Calculated properties

At the DFT (PBEsol) level, randomly distributed Rh_Ti substitutional defects in TiSi2 (titanium disilicide) (Fddd, #70) (11.9 defects per 100 lattice sites, i.e. 36% of the Ti sublattice) shows a typical Rh–Rh nearest-neighbor distance of 3.38 Å, a typical dNN(Rh→Ti) of 3.08 Å, a typical dNN(Rh→Si) of 2.46 Å, a typical Ti–Ti nearest-neighbor distance of 3.15 Å, a typical dNN(Ti→Si) of 2.53 Å and a typical Si–Si nearest-neighbor distance of 2.49 Å.